First-principles data

compound; symmetry; system; method; remark; electron affinity [eV]
spinel Tm2MgSe4; -; (100) surface, top layer half a layer of Mg, then Tm2Se4, from the bulk band edges; r²SCAN+rVV10; 4f levels left out; 3.9
Se3 Sn2 Te1; Pm, #6; (20-1) surface, top layer Se, then Te, from the bulk band edges; r²SCAN+rVV10; -; 5.3
Ag3 Ge3 P6 Sn2; I-43m, #217; (110) surface, top layer half a layer of Ag, then Ge2P3, from the bulk band edges; HSE06 hybrid DFT; -; 4.6
Bi2InCrO6; P21/c; (10-1) surface, ending in 2 O over O, Bi2InCr, O, 2 O and O, from the bulk band edges; HSE06 hybrid DFT; -; 2.8
Ba7Ir6O19 (barium iridium oxide); C2/m, #12; (201) surface, top layer BaO, then Ir, from the bulk band edges; r2SCAN meta-GGA; -; 3.5
calcium ferrite-type strontium scandate; -; (101) surface, top layer half a layer of O, then Sc, from the bulk band edges; HSE06 hybrid DFT; -; 1.8
O13 Sc2 Te5; P-1, #2; (021) surface, top layer 2 O, then Sc2Te3O7, from the bulk band edges; r²SCAN+rVV10; -; 3.2
MgGa4O7; C2/c; (40-1) surface, ending in MgGa4O7 over MgGa4O7, from the bulk band edges; r2SCAN meta-GGA; -; 4.5
beta-HfMo2O8; C2/c; (110) surface, ending in O over half a plane of Mo, O, O, 2 O and MoO, from the bulk band edges; HSE06 hybrid DFT; -; 6.3
GaAlSb2 (gallium aluminum antimonide); P-4m2, #115; (100) surface, top layer AlSb, then GaSb, from the bulk band edges; r²SCAN+rVV10; -; 4.1
As1 Sb3 Sn2 Zn2; C2, #5; (100) surface, top layer half a layer of Sb, then ZnSn, from the bulk band edges; HSE06 hybrid DFT; -; 4.3
La1 P6 Si2; Cmc2_1, #36; (130) surface, top layer P (out of LaSiP2), then P, 3 P, LaSiP (out of LaSiP2) and LaSiP, from the bulk band edges; HSE06 hybrid DFT; -; 3.8